First-principles data

crystal & method & remark & result \\
\hline
N$_{52}$Si$_{48}$ glass (ρ = 2.686 g/cm³) & r2SCAN+rVV10 & a learned potential made the glass & harmonic c$_{V}$ at 100 K 0.174 J/g·K; harmonic c$_{V}$ at 150 K 0.333 J/g·K; harmonic c$_{V}$ at 200 K 0.481 J/g·K; harmonic c$_{V}$ at 250 K 0.607 J/g·K; harmonic c$_{V}$ at 300 K 0.711 J/g·K; harmonic c$_{V}$ at 400 K 0.861 J/g·K \\
(SiO$_{2}$)$_{0.6}$(CaO)$_{0.4}$ glass & r2SCAN+rVV10 & a learned potential made the glass; this method failed its lab check; its conductivities tend to be low & AF thermal conductivity at 300 K 0.826 W/m·K; thermal diffusivity D at T = 300 K 0.411 mm²/s \\
Hf$_{0.57}$La$_{0.43}$O$_{0.91}$N$_{0.58}$ glass & r2SCAN+rVV10 & a learned potential made the glass; this method failed its lab check; its conductivities tend to be low & Allen–Feldman κ at 100 K 0.407 W/m·K; Allen–Feldman κ at 150 K 0.534 W/m·K; Allen–Feldman κ at 200 K 0.626 W/m·K; Allen–Feldman κ at 250 K 0.691 W/m·K; Allen–Feldman κ at 400 K 0.792 W/m·K; Allen–Feldman κ at 500 K 0.821 W/m·K \\
(Al$_{2}$O$_{3}$)$_{0.527}$(ZrO$_{2}$)$_{0.26}$(MgO)$_{0.214}$ glass & r2SCAN+rVV10 & a learned potential made the glass & dens. 3.611 g/cm3; elastic modulus 136.663 GPa; average cation coordination number 4.860; average nearest-neighbor bond length 1.906 Å; energy of formation -3.265 eV atom⁻¹ \\
amorphous Al61Si26Ta13 oxide & r2SCAN+rVV10 & a learned potential made the glass & k$_{min}$(300 K) in the Cahill-Pohl model 1.2 W/m·K; glass-limit thermal conductivity from Cahill's formula for T ≫ Θ$_{D}$ 1.4 W/m·K; longitudinal sound velocity 6.32 km/s; shear sound velocity 3.59 km/s \\
a-Si₀.₇Al₀.₃O₁.₀₈₄N₀.₅₁ & r2SCAN+rVV10 & a learned potential made the glass; this method failed its lab check; its conductivities tend to be low & AF thermal conductivity at 300 K 1.16 W/m·K; thermal diffusivity D at T = 300 K 0.568 mm²/s \\
amorphous Co52B28Cr20 & r2SCAN & a learned potential made the glass; this method failed its lab check & vibrational thermal conductivity κ$_{vib}$ (300 K) 0.89 W/m·K \\
Sn$_{9}$Sb$_{23}$Te$_{68}$ glass (at.%) & r2SCAN+rVV10 & a learned potential made the glass; this method failed its lab check; its conductivities tend to be low & Allen–Feldman κ at 600 K 0.168 W/m·K \\